Simulation summary

Q: What does MS-B86bl give for cubic TaMo$_{3}$C$_{4}$ (Pm$\bar{3}$m)?
A: The V/N is 10.5 A^3/atom.

Task: estimate the LDA result for the (110) orthorhombic CaAuInGa surface (Cmc2$_{1}$) (8.3 Å slab) (remark: doubtful: it includes the strain energy of another functional's geometry).
Answer: surface energy per unit area 1.21 J/m2